{"formula": "Mo₂Ag₂Cu", "sg": "I4mm", "xc": "MACE-MPA-0 (machine-learned potential)", "lowest optical phonon at the zone centre (negative if imaginary) [cm⁻¹]": 71.42}